DFT results

ZrN [Fm-3m], Cl trapped at a vacancy of Zr | PBEsol on rescaled r2SCAN geometries (remark: not checked against measurements; the small cell strains the interstitial, raising its energy) | log₁₀ c$_{v}$ for 50% Cl trapping at 100 °C (c$_{v}$ in vacancies per host atom) -48.5 | log₁₀ c$_{v}$ for 50% Cl trapping at 400 °C (c$_{v}$ in vacancies per host atom) -27.1 | log₁₀ c$_{v}$ for 50% Cl trapping at 800 °C (c$_{v}$ in vacancies per host atom) -17.2
Pd [Fm-3m], Cl trapped at a vacancy | r²SCAN (remark: not checked against measurements; run without spin, though r2SCAN would give the crystal moments) | log₁₀ c$_{v}$ for 50% Cl trapping at 100 °C (c$_{v}$ in vacancies per host atom) -43.8 | log₁₀ c$_{v}$ for 50% Cl trapping at 400 °C (c$_{v}$ in vacancies per host atom) -25.2 | log₁₀ c$_{v}$ for 50% Cl trapping at 800 °C (c$_{v}$ in vacancies per host atom) -16.6